Sc2RuZn2 (I4/mmm)
functional: PET-MAD-S 1.6 (machine-learned potential)
remark: doubtful: it relaxed to a cell whose proportions differ from the given one's by over 8%; without LO-TO splitting
highest-frequency Γ mode without LO–TO splitting: 301 cm⁻¹